In₂SeS (space group P3m1), Sᵢ× center, 36-atom supercell by r2SCAN0 → calculated widest gap in the density of states around E_F 2.150 eV, calculated HOMO-LUMO energy gap ΔE_HL 2.150 eV